- orthorhombic Bi2TeO6(010)/cubic NaCl(100) heterojunction: r2SCAN+rVV10 with HSE06 band edges barrier height for holes going from Bi2TeO6 to NaCl 0.805 eV, barrier height for electrons going from NaCl to Bi2TeO6 -2.91 eV
- monoclinic Ni3Sn4(100) on orthorhombic AlInN2(010) [wurtzite (10-10)], lattice match 2: r2SCAN+rVV10 shortest nearest-neighbor distance across the interface 1.86 angstrom, potential step due to the interface dipole -0.249 eV
- cubic PrB6(111) on cubic Cu(111), lattice match 2: r2SCAN+rVV10 W_sep 2.22 J/m2, shortest nearest-neighbor distance across the interface 2.05 angstrom, work function of PrB6 minus that of Cu -0.795 eV
- cubic ScPd3(100) on cubic PbSe(100): r2SCAN+rVV10 (remark: this method failed a lab check: work of separation) W_sep 1.64 J/m2